DFT results

gas-phase dissociative ionization e⁻ + n-C3F7OCF=CF2 → CF2OCFCF2⁺ + C2F5 + 2 e⁻, parent molecule: perfluoro(propyl vinyl ether) by B2GP-PLYP-D3(BJ)//ωB97X-D3(BJ) (remark: this method's mean absolute error is over its lab check's limit) => thermochemical threshold energy at 0 K 11.77 eV
neutral K atom interacting with a neutral Sb atom in vacuum, energies in the center-of-mass system, classical scattering by the repulsive branch of the lowest state identified by scalar-relativistic LDA (remark: not checked against measurements) => momentum-transfer cross section (at 100 eV) 4.71 Å², momentum-transfer cross section (at 300 eV) 2.79 Å², momentum-transfer cross section (at 1000 eV) 1.42 Å², momentum-transfer cross section (at 3000 eV) 0.696 Å²